{"formula": "HfO2 in the polar orthorhombic phase after addition of 1 C and 1 Zr and removal of 1 Hf and 2 O (q = +2, structure 65565a)", "xc": "PBEsol", "energy from the start [eV]": -0.07}
{"formula": "HoPd2Si2", "sg": "I4/mmm", "xc": "DFT (r2SCAN)", "energy of formation [eV/atom]": -1.0}
{"formula": "LiHf2", "sg": "P-3m1", "xc": "r2SCAN+rVV10", "density [g/cm³]": 9.18, "energy above competing phases [meV/atom]": 40, "cohesive energy [eV/atom]": 4.96, "states at Fermi level [per eV per atom]": 0.58}
{"formula": "Si_(1−x)Ge_x (x = 10%) doped with 10^19.9 cm⁻³ Al and grown at 900 °C", "xc": "HSE (25% exact exchange in Si, 33% in Ge) defect energies in mass action", "log10 of the holes per cm³": 19.90, "supersaturation [eV]": 0.285}
{"formula": "SrZnO2", "sg": "Pnma", "xc": "r2SCAN+rVV10", "density [g/cm³]": 5.66, "energy above competing phases [meV/atom]": -21, "cohesive energy [eV/atom]": 4.71}
{"formula": "half-Heusler TbNiBi", "xc": "DFT (r2SCAN)", "volume [Å³/atom]": 22}
{"formula": "KVO2(OH)2", "sg": "P212121", "xc": "DFT (r2SCAN)", "density [g/cm³]": 2.42, "energy above competing phases [meV/atom]": 29, "cohesive energy [eV/atom]": 4.65}
{"formula": "Be4WO7", "sg": "P63mc", "xc": "DFT (PBEsol)", "density [g/cm³]": 5.04}